formula & space group & case & theory & remark & result \\
\hline
AgBO2 & C2/c & (001) surface, 3.8 Å film & DFT-r2SCAN & - & ionization potential 6.46 eV \\
Zr$_{2}$VAuN & P4/mmm & Cr$_\text{V}$, 25% Cr & DFT-r2SCAN & doubtful & density of states within about 0.4 eV of the Fermi level 0.606 states/eV per atom; spin polarisation near the Fermi level 13.20 %; net spin moment of the cell 4.325 μB; largest spin moment on one atom 2.758 μB \\
NbMo$_{3}$ & Fm-3m & (110) facet, 4.5 Å film & DFT-r2SCAN & - & mean distance to the nearest neighbour 2.568 Å; distance between the film's outermost nuclei 2.319 Å; shortest distance between two atoms 2.540 Å \\
Mo$_{2}$Mn$_{3}$Fe & R-3m & - & DFT-r2SCAN & doubtful & magnetic moment 0.08 μB/atom \\